Simulation summary

Compound; Case; Method; Remark; Triplet-to-singlet electronic energy change [eV]
gaseous W(PF3)2; name: bis(trifluorophosphine)tungsten; ωB97M-V//ωB97X-D3(BJ); the singlet is spin-contaminated, so the true gap may differ much; 0.22
gaseous PtOBr⁻; triplet, anion of: bromooxoplatinum; r2SCAN-D4//ωB97X-D3(BJ); the singlet is spin-contaminated, so the true gap is probably about twice this; 0.30
gaseous WHCl4⁻; triplet, anion of: tetrachlorohydridotungsten; B2GP-PLYP-D3(BJ)//ωB97X-D3(BJ); the singlet is spin-contaminated, so the true gap is probably about twice this; 0.34
gaseous IrF; name: iridium monofluoride; r2SCAN-D4//ωB97X-D3(BJ); the singlet is spin-contaminated, so the true gap is probably about twice this; 0.35
gaseous Ru(acac)(CO)⁻; triplet, anion of: (acetylacetonato)(carbonyl)ruthenium; ωB97M-V//ωB97X-D3(BJ); "the singlet is spin-contaminated, so the true gap may differ much; a ground state's spin is unsure"; 0.11
gaseous V(NMe2)4⁻; triplet, anion of: tetrakis(dimethylamido)vanadium; B2GP-PLYP-D3(BJ)//ωB97X-D3(BJ); the singlet is spin-contaminated, so the true gap is probably about twice this; 0.45
gaseous MoOF3⁻; triplet, anion of: trifluorooxomolybdenum; B2GP-PLYP-D3(BJ)//ωB97X-D3(BJ); the singlet is spin-contaminated, so the true gap is probably about twice this; 0.31
gaseous TiCl(NH3)⁺; triplet, cation of: amminechlorotitanium; ωB97M-V//ωB97X-D3(BJ); the singlet is spin-contaminated, so the true gap is probably about twice this; 0.38
gaseous TiCl(OH)2⁻; triplet, anion of: chlorodihydroxotitanium; r2SCAN-D4//ωB97X-D3(BJ); "the singlet is spin-contaminated, so the true gap may differ much; a ground state's spin is unsure"; 0.03
gaseous TaCl(OH)⁻; triplet, anion of: chloro(hydroxo)tantalum; r2SCAN-D4//ωB97X-D3(BJ); "the singlet is spin-contaminated, so the true gap is probably about twice this; a ground state's spin is unsure"; -0.09
gaseous Fe(CO)4; name: tetracarbonyliron; B2GP-PLYP-D3(BJ)//ωB97X-D3(BJ); "a ground state's spin is unsure; spin-contaminated"; -1.11
gaseous RhBr2⁺; triplet, cation of: rhodium dibromide; PBE0-D3(BJ)//ωB97X-D3(BJ); "the singlet is spin-contaminated, so the true gap is probably about twice this; a ground state's spin is unsure"; 0.20